Simulation summary

At the PBEsol level, the (101) face of ordered Ba0.5Sr0.5Cl2 in P4/mmm (film 12.3 angstroms in thickness) shows a mean NN distance of 3.023 Å, a height difference between the highest and lowest nuclei in the film of 10.38 Å and a closest atom–atom distance of 2.979 Å.
According to PBE+D3(BJ), an ultrathin sheet of BiInSe2Te in R3m (3 layers thick) has a mean NN distance of 2.877 Å, a thickness between the outermost atoms of 25.74 Å and an average layer-to-layer distance of 9.487 Å.
According to PBE, the (010) surface of Li2CuO2 in Immm (5.6 Å film) has a mean NN distance of 1.907 Å, a height difference between the highest and lowest nuclei in the film of 3.850 Å and a closest atom–atom distance of 1.853 Å.
According to PBEsol, the (11-20) face of CdMnTe2 in P3m1 (film 4.5 angstroms in thickness) (remark: not the ground state) has a mean NN distance of 2.672 Å, a height difference between the highest and lowest nuclei in the film of 2.848 Å and a closest atom–atom distance of 2.647 Å.
At the PBEsol level, the (010) face of ordered In0.25Ga0.75As0.25P0.25Sb0.5 in Cm (film 8.4 angstroms in thickness) shows a mean NN distance of 2.467 Å, a height difference between the highest and lowest nuclei in the film of 7.214 Å and a closest atom–atom distance of 2.338 Å.
At the PBEsol level, the (001) face of BiSb in P2/m (film 12.8 angstroms in thickness) shows a mean NN distance of 2.947 Å, a height difference between the highest and lowest nuclei in the film of 9.478 Å and a closest atom–atom distance of 2.878 Å.
At the PBEsol level, the (100) surface of AlPS4 in I-4 (11.1 Å film) shows a mean NN distance of 2.082 Å, a height difference between the highest and lowest nuclei in the film of 10.88 Å and a closest atom–atom distance of 1.915 Å.
At the PBE+D3(BJ) level, an ultrathin sheet of Sb2SeTe2 in R3m (2 layers thick) shows a mean NN distance of 2.951 Å, a thickness between the outermost atoms of 17.05 Å and an average layer-to-layer distance of 9.791 Å.
According to PBEsol, the (11-20) face of BiInAsSb in R3m (film 4.1 angstroms in thickness) has a mean NN distance of 2.753 Å, a height difference between the highest and lowest nuclei in the film of 2.860 Å and a closest atom–atom distance of 2.650 Å.
At the PBE level, the (100) face of InB2Sb3 in Imm2 (film 3.9 angstroms in thickness) shows a mean NN distance of 2.333 Å, a height difference between the highest and lowest nuclei in the film of 2.372 Å and a closest atom–atom distance of 2.234 Å.
At the r²SCAN level, the (110) face of chalcopyrite CdGeAs2 (film 4.2 angstroms in thickness) shows a mean NN distance of 2.415 Å, a height difference between the highest and lowest nuclei in the film of 3.245 Å and a closest atom–atom distance of 2.345 Å.
According to PBE, TiGe2O6 in C222 (remark: doubtful) has a mean NN distance of 1.761 Å and an average distance from Ge to its 4 nearest neighbors of 1.756 Å.
At the PBE level, the (11-20) face of Li2ZnSi3 in P3m1 (film 6.1 angstroms in thickness) shows a mean NN distance of 2.502 Å, a height difference between the highest and lowest nuclei in the film of 4.465 Å and a closest atom–atom distance of 2.339 Å.
At the r²SCAN level, the (010) face of PbZnO2 in P21/m (film 9.2 angstroms in thickness) shows a mean NN distance of 1.966 Å, a height difference between the highest and lowest nuclei in the film of 6.857 Å and a closest atom–atom distance of 1.793 Å.
According to PBEsol, an ultrathin sheet of ordered AlTa0.75Nb0.25Te4 has a mean NN distance of 2.757 Å, a thickness between the outermost atoms of 3.512 Å, an a of 13.78 Å, a lattice constant b of 14.33 Å, an average distance from Nb to its 6 nearest neighbors of 2.787 Å and an average distance from Ta to its 6 nearest neighbors of 2.779 Å.
At the PBEsol level, the (11-20) surface of HfZrC2 in P-6m2 (8.3 Å film) shows a mean NN distance of 2.228 Å, a height difference between the highest and lowest nuclei in the film of 6.630 Å and a closest atom–atom distance of 2.142 Å.
According to LDA, the (110) face of chalcopyrite CuGaSe2 (film 3.9 angstroms in thickness) has a mean NN distance of 2.320 Å, a height difference between the highest and lowest nuclei in the film of 2.762 Å and a closest atom–atom distance of 2.295 Å.
At the PBEsol level, the (001) face of Zr2Ag in I4/mmm (film 17.9 angstroms in thickness) shows a mean NN distance of 2.968 Å, a height difference between the highest and lowest nuclei in the film of 15.62 Å and a closest atom–atom distance of 2.948 Å.
At the PBEsol level, the (010) face of YSc2InN4 in C2/m (film 4.9 angstroms in thickness) shows a mean NN distance of 2.191 Å, a height difference between the highest and lowest nuclei in the film of 3.367 Å and a closest atom–atom distance of 2.113 Å.
At the PBE+D3(BJ) level, an ultrathin sheet of ordered In0.5Ga0.5Se in Cm (1 ML) shows a mean NN distance of 2.532 Å, a thickness between the outermost atoms of 5.328 Å, an a of 3.897 Å and a lattice constant b of 6.786 Å.
According to PBEsol, the (10-11) face of SnP3 in R-3m (film 10.9 angstroms in thickness) has a mean NN distance of 2.326 Å, a height difference between the highest and lowest nuclei in the film of 8.208 Å and a closest atom–atom distance of 2.205 Å.
At the PBEsol level, the (100) face of NbAs2 in C2/m (film 8.1 angstroms in thickness) shows a mean NN distance of 2.613 Å, a height difference between the highest and lowest nuclei in the film of 6.356 Å and a closest atom–atom distance of 2.566 Å.
At the PBEsol level, the (110) face of Ru2Pt in C2/m (film 7.8 angstroms in thickness) shows a mean NN distance of 2.540 Å, a height difference between the highest and lowest nuclei in the film of 6.697 Å and a closest atom–atom distance of 2.443 Å.
At the PBEsol level, the (001) face of rock salt ZnO in Fm-3m (film 12.8 angstroms in thickness) shows a mean NN distance of 2.125 Å, a height difference between the highest and lowest nuclei in the film of 10.72 Å and a closest atom–atom distance of 2.106 Å.